First-principles data

[LAK on r2SCAN geometries] SiGe (F-43m) with Mn on 1.56% of the Si sites (3.7×10²⁰ cm⁻³), ordered alloy, periodic array of neutral dopants, at the undoped r2SCAN lattice, no spin-orbit coupling (remark: not checked against measurements; the valence band edge is ill-defined): mean energy of the minority-spin Mn d level in the conduction band (above the valence band edge) = 1.82 eV, bottom of the minority-spin Mn d level in the conduction band (above the valence band edge) = 1.36 eV, top of the minority-spin Mn d level in the conduction band (above the valence band edge) = 2.23 eV, filling of the minority-spin Mn d level in the conduction band = 0.0 %, share on Mn of the minority-spin Mn d level in the conduction band = 44 %